DFT results

Crystal; Space group; System; Functional; Remark; Result
β-Ga2O3; C2/m; C on O's site next to Cl on O's site, charge 0, spin 1/2, on the O site with 3 Ga at a mean 1.91 Å and the O site with 4 Ga at a mean 2.01 Å, about Cs symmetry, nucleus: O with 3 Ga at 1.83 to 1.96 Å, 2.98 Å from the atom with the most spin, mean of 2 alike; r2SCAN on HSE06 geometries; this charge is never the stable one; "quadrupole coupling eQVzz/h of ¹⁷O 5.32 MHz; net spin on the atom (in its Voronoi cell) 0.039 electrons"
B1 magnesium oxide; -; Li_Mg–Ti_Mg center, charge 0, spin 1/2, about Cs symmetry, nucleus: O with 1 Ti at 2.07 Å and 5 Mg at 2.12 to 2.20 Å, 2.07 Å from the atom with the most spin; r2SCAN on HSE06 geometries; -; "quadrupole coupling eQVzz/h of ¹⁷O -0.41 MHz; net spin on the atom (in its Voronoi cell) -0.006 electrons"
zircon-type ZrSiO4; -; Y_Zr defect, charge +1, spin 1, about C1 symmetry, nucleus: O with 1 Si at 1.66 Å and 2 Zr at 2.13 to 2.81 Å, 5.08 Å from the atom with the most spin; r2SCAN on HSE06 geometries; -; "quadrupole coupling eQVzz/h of ¹⁷O -7.73 MHz; net spin on the atom (in its Voronoi cell) 0.481 electrons"
monoclinic HfO2; P21/c; Ca on Hf's site next to Nb on Hf's site, charge -2, spin 1/2, about C1 symmetry, nucleus: O with 3 Hf at 2.08 to 2.28 Å and 1 Nb at 2.27 Å, 2.27 Å from the atom with the most spin; PBEsol on HSE06 geometries; the sign means little, as η is near 1; quadrupole coupling eQVzz/h of ¹⁷O -1.04 MHz
α-alumina; -; Au_Al defect, charge +1, spin 1/2, about C1 symmetry, nucleus: O with 3 Al at 1.84 to 2.00 Å and 1 Au at 2.16 Å, 2.16 Å from the atom with the most spin; PBEsol on HSE06 geometries; the sign means little, as η is near 1; quadrupole coupling eQVzz/h of ¹⁷O 2.83 MHz
ordered Hf0.5Zr0.5O2; No. 7; Y_Hf–H_i center, polar orthorhombic phase, Hf and Zr in alternate (001) planes, charge -1, spin 1/2, about C1 symmetry, nucleus: O with 2 Zr at 2.11 to 2.30 Å and 2 Hf at 2.13 to 2.20 Å, 2.3 Å from the atom with the most spin; r2SCAN on HSE06 geometries; this charge is never the stable one; "quadrupole coupling eQVzz/h of ¹⁷O -1.15 MHz; net spin on the atom (in its Voronoi cell) 0.032 electrons"
monoclinic zirconia; -; Cl_O–La_Zr center, charge -1, spin 1/2, on the O site with 3 Zr at a mean 2.09 Å, about C1 symmetry, nucleus: O with 4 Zr at 2.11 to 2.38 Å, 2.13 Å from the atom with the most spin; PBEsol on HSE06 geometries; the sign means little, as η is near 1; quadrupole coupling eQVzz/h of ¹⁷O 0.43 MHz
c-indium oxide; -; N_O–Ti_In center, charge +1, spin 1/2, on the In site with 6 O at a mean 2.19 Å, about C1 symmetry, nucleus: O with 4 In at 2.14 to 2.23 Å, 2.87 Å from the atom with the most spin; r2SCAN on HSE06 geometries; this charge is never the stable one; "quadrupole coupling eQVzz/h of ¹⁷O 1.16 MHz; net spin on the atom (in its Voronoi cell) 0.033 electrons"
HfSiO4; I41/amd; La on Hf's site next to La on Hf's site, charge -1, spin 1/2, about C2h symmetry, nucleus: O with 1 Si at 1.62 Å and 2 Hf at 2.06 to 2.33 Å, 6.27 Å from the atom with the most spin, mean of 2 alike; r2SCAN on HSE06 geometries; -; "quadrupole coupling eQVzz/h of ¹⁷O -2.56 MHz; net spin on the atom (in its Voronoi cell) 0.027 electrons"
hexagonal lanthanum oxide; No. 164; Mn_La defect, charge 0, spin 2, about C1 symmetry, nucleus: O with 3 La at 2.28 to 2.34 Å, 3.15 Å from the atom with the most spin; r2SCAN on HSE06 geometries; -; "quadrupole coupling eQVzz/h of ¹⁷O 1.13 MHz; net spin on the atom (in its Voronoi cell) 0.018 electrons"
B4 zinc oxide; -; S_O–V_Zn center, charge -1, spin 1/2, about Cs symmetry, nucleus: O with 3 Zn at 1.90 Å, 2.99 Å from the atom with the most spin; r2SCAN on HSE06 geometries; this charge is never the stable one; "quadrupole coupling eQVzz/h of ¹⁷O 2.61 MHz; net spin on the atom (in its Voronoi cell) 0.111 electrons"
tetragonal SrTiO3; I4/mcm; Tc on Ti's site, charge +2, spin 1/2, about C1 symmetry, nucleus: O with 1 Tc at 1.87 Å, 1 Ti at 2.13 Å and 2 Sr at 2.73 to 2.75 Å, 1.87 Å from the atom with the most spin; r2SCAN on HSE06 geometries; "some of the distortion may be the host's own; the sign means little, as η is near 1"; quadrupole coupling eQVzz/h of ¹⁷O 2.74 MHz